We ran r2SCAN on sodium copper neptunium sulfide (Na₂Cu₂NpS₄) [C2/m] and found that its formation energy from the elements is -1.3 eV atom⁻¹.
We ran HSE06 on SrSc₃(BO₃)₄ [R32] and found that its theoretical spin-resolved band gap (one channel) is 6.72 eV.
When intermetallic YMg₄Cu [Pmma] is calculated with r2SCAN, the density of electronic states at εF is 0.49 per eV per atom.
We ran r2SCAN+U on NiMnTeO6 [P42nm] and found that its Curie temperature (Tc) is 108 K, its magnetic transition temperature from mean-field theory (MFT) is 153 K, its ΘCW is 150 K, its bandwidth of spin-wave excitations is 63 meV, its spin stiffness D is 72 meV Å² and its exchange stiffness is 1.5 pJ/m.
When Ba₃MgGe₂O₈ [P3̄m1] is calculated with r2SCAN shifted to the HSE06 gap, the index of refraction at 589 nm for light polarized perpendicular to the c-axis is 1.83 and the refractive index along the c axis at 589 nm is 1.88.
We ran r2SCAN on Sc2ZrNi4Ge4 [Immm] and found that its EFG tensor eigenvalue Vzz for Sc is -1.08 ×10²¹ V/m², its ηQ(Sc) is 0.78, its Sc NQCC (absolute value) is 5.74 MHz, its frequency of the uppermost Sc NQR line is 1.15 MHz, its EFG tensor eigenvalue Vzz for Zr is 0.54 ×10²¹ V/m² and its ηQ(Zr) is 0.60.
When cesium thallium gallium fluoride (Cs₂TlGaF₆) [Fm3̄m] is calculated with r2SCAN, the formation energy from the elements is -2.8 eV atom⁻¹.
We ran r2SCAN on rhodium zinc boride (Rh₂ZnB) [Cmcm] and found that its single-crystal elastic constant C11 is 328 GPa, its single-crystal elastic constant C12 is 185 GPa, its single-crystal elastic constant C13 is 145 GPa, its single-crystal elastic constant C22 is 287 GPa, its single-crystal elastic constant C23 is 161 GPa and its single-crystal elastic constant C33 is 441 GPa.
We ran r2SCAN+rVV10 shifted to the HSE06 gap on sodium copper zirconium telluride (NaCuZrTe₃) [Pnma] and found that its long-wavelength refractive index is 3.46, its ε_inf is 11.9, its 589 nm refractive index is 4.11, its Δn(λ → ∞) is 0.749, its Δn at 589 nm is 1.159 and its lowest photon energy with direct absorption coefficient α_dir ≥ 1 μm⁻¹ is 0.74 eV.
We ran r2SCAN+U+rVV10 shifted to the HSE06 gap on FeF₂·2H₂O [C2/m] and found that its n (λ = 589 nm, E at 32° to c) is 1.48, its RI at 589 nm (along b) is 1.53 and its real part of the refractive index at 589 nm with the electric field 43° off the a axis is 1.54.
When intermetallic TiTaFe₂ [P4/mmm] is calculated with r2SCAN, the average volume of titanium atoms by Bader partitioning is 10.0 Å^3, the average volume of tantalum atoms by Bader partitioning is 14.5 Å^3 and the average volume of iron atoms by Bader partitioning is 15.3 Å^3.
When C₄₀H₂₈N₂NiO₆ [P1̄] is calculated with r2SCAN+rVV10, the effective DOS Nv (T = 300 K) is 1.2e+20 cm⁻³, the splitting between the top valence band and the next same-spin band is 0.28 eV and the magnitude of the VBM offset between spin channels is 0.15 eV.
When platinum iridium telluride (PtIrTe₆) [R3̄] is calculated with r2SCAN+rVV10, the average interband dielectric loss factor ε″ over the 800–2500 nm band is 35.
We ran r2SCAN on calcium nickel boride (CaNi₄B) [P6/mmm] and found that its resistivity × MFP, worst axis is 17.3 ×10⁻¹⁶ Ω m².
When CuC10O2N2H8S2 [P-1] is calculated with r2SCAN+rVV10, the E_hull is 350 meV atom⁻¹, the cohesive energy Ec is 4.89 eV atom⁻¹ and the ρ_calc is 1.99 g/cm³.
When manganese vanadium telluride (MnV₂Te₄) [Fd3̄m] is calculated with r2SCAN+rVV10, the magnetization M is 1.3 μB per atom.